Simulation summary

* Ag2AuGa in P4/mmm: r2SCAN meta-GGA real relative permittivity (n² − k²) at 633 nm -19, Im(ε) at 633 nm 10
* Hf6Pt7Al16 in Fm-3m: r2SCAN meta-GGA real relative permittivity (n² − k²) at 633 nm 7.6, Im(ε) at 633 nm 17
* Mg4NiCu2 in R-3m: r2SCAN meta-GGA real relative permittivity (n² − k²) at 633 nm -12, Im(ε) at 633 nm 17
* PdPtAgAl in P4mm: r2SCAN meta-GGA real relative permittivity (n² − k²) at 633 nm -11, Im(ε) at 633 nm 13
* La4Cu3Zn in Pmm2: r2SCAN meta-GGA real relative permittivity (n² − k²) at 633 nm -11, Im(ε) at 633 nm 21
* Ti3Rh2Sn3 in P-62m: r2SCAN meta-GGA real relative permittivity (n² − k²) at 633 nm 1.5, Im(ε) at 633 nm 23
* CaPd6Sb in P4/mmm: r2SCAN meta-GGA real relative permittivity (n² − k²) at 633 nm -4.0, Im(ε) at 633 nm 25
* LaRhPtAl5 in Imm2: r2SCAN meta-GGA real relative permittivity (n² − k²) at 633 nm -1.3, Im(ε) at 633 nm 19
* Pd2Ag8Au in C2/m: r2SCAN meta-GGA real relative permittivity (n² − k²) at 633 nm -10, Im(ε) at 633 nm 9.1
* MgCu6Si2 in P4/mmm: r2SCAN meta-GGA real relative permittivity (n² − k²) at 633 nm -9.8, Im(ε) at 633 nm 13
* VRh3Zn2 in P4/mmm: r2SCAN meta-GGA real relative permittivity (n² − k²) at 633 nm 7.9, Im(ε) at 633 nm 29
* Y2RhSn2 in C2/m: r2SCAN meta-GGA real relative permittivity (n² − k²) at 633 nm 3.8, Im(ε) at 633 nm 16
* La3Pd7Ge4 in C2/m: r2SCAN meta-GGA real relative permittivity (n² − k²) at 633 nm 3.1, Im(ε) at 633 nm 17
* Ta5WMn4 in P4/mmm: r2SCAN meta-GGA real relative permittivity (n² − k²) at 633 nm 12, Im(ε) at 633 nm 34
* La2MgRh4Bi3 in P-4m2: r2SCAN meta-GGA real relative permittivity (n² − k²) at 633 nm 4.6, Im(ε) at 633 nm 18
* Ba2AgTe4 in P-4m2: r2SCAN+rVV10 real relative permittivity (n² − k²) at 633 nm 0.69, Im(ε) at 633 nm 0.69
* Y2NiRh2Si3 in Amm2: r2SCAN meta-GGA real relative permittivity (n² − k²) at 633 nm -2.2, Im(ε) at 633 nm 16
* Mg2Pd4InSb in R-3m: r2SCAN meta-GGA real relative permittivity (n² − k²) at 633 nm -5.1, Im(ε) at 633 nm 4.6
* DyMgAg in P-62m: r2SCAN meta-GGA real relative permittivity (n² − k²) at 633 nm -11, Im(ε) at 633 nm 16
* BaInBi4 in F-43m: r2SCAN+rVV10 real relative permittivity (n² − k²) at 633 nm -7.3, Im(ε) at 633 nm 17
* Sr2Cu3ZnAl4 in P-4m2: r2SCAN meta-GGA real relative permittivity (n² − k²) at 633 nm -11, Im(ε) at 633 nm 12
* MgZrBi in P4/nmm: r2SCAN meta-GGA real relative permittivity (n² − k²) at 633 nm 19, Im(ε) at 633 nm 18
* Nb10Ga3Sn3 in Fmm2: r2SCAN meta-GGA real relative permittivity (n² − k²) at 633 nm 3.2, Im(ε) at 633 nm 23
* Ca5Pt3 in P63/mcm: r2SCAN meta-GGA real relative permittivity (n² − k²) at 633 nm -8.1, Im(ε) at 633 nm 14